Computed values

At the r²SCAN level, neutral Se_Ag in cubic Ag3VSe4 (P-43m) (32-atom cell) shows a net spin magnetization integrated over the cell of 1 μ_B and a maximum spin magnetic moment on a single atom of 0.481 μ_B.

At the PBEsol+SOC level, K_Y in M-YTaO4 (1 in 8) shows a net spin magnetization integrated over the cell of 2 μ_B, a maximum spin magnetic moment on a single atom of 0.495 μ_B and a magnitude of the largest atomic orbital magnetic moment of 0.002 μ_B.

According to HSE06, Pd_Rh in tetragonal MnRh2S4 (I4_1/amd) (1 in 8) (remark: doubtful) has a net spin magnetization integrated over the cell of 0.000 μ_B and a maximum spin magnetic moment on a single atom of 4.380 μ_B.

According to LDA, neutral v_N (site 4 of 6) in trigonal ScAl2N3 (P3m1) (48-atom cell) (remark: doubtful) has a net spin magnetization integrated over the cell of 0.112 μ_B and a maximum spin magnetic moment on a single atom of 0.028 μ_B.

According to PBEsol, As_Se in monoclinic LiHSe (Cc) (1 in 24) has a net spin magnetization integrated over the cell of 1 μ_B.

According to optPBE-vdW, Pb substituting for Ta (next to 4 N and 2 O) in TaNO (C2/m) (1 in 16) has a net spin magnetization integrated over the cell of 1.001 μ_B and a maximum spin magnetic moment on a single atom of 0.421 μ_B.

At the PBEsol level, N substituting for O (site 3 of 4) in SrZrGe2O7 (C2) (1 in 21) shows a net spin magnetization integrated over the cell of 1 μ_B and a maximum spin magnetic moment on a single atom of 0.614 μ_B.

At the vdW-DF2 level, Tl substituting for Si (site 3 of 3) in orthorhombic BaSi2 (Pnma) (1 in 16) (remark: doubtful: the moment doesn't fit the electron count, so bands are partly filled on this k-mesh) shows a net spin magnetization integrated over the cell of 0.833 μ_B and a maximum spin magnetic moment on a single atom of 0.227 μ_B.